Q: What does r2SCAN molecular dynamics give for the recoil ejection of HfF from the surface of OH-covered amorphous HfO2 (6.7 nm⁻²) whose OH was then replaced by F at 6.7 nm⁻² (HfF (bridging ligands included) given a 25.7 eV kick normal to and out of the surface, 4 Hf-O, 2 Hf-F and 1 F-Hf bonds to the surface, Hf lying 3.49 Å below the top atom, 1.19 nm² lateral cell, 0 K, one MD run) (remark: a learned potential made the glass)?
A: The potential energy gain after 237.01 fs is 15.81 eV, the potential energy gain after 269.33 fs is 15.44 eV and the potential energy gain after 302.95 fs is 16.91 eV.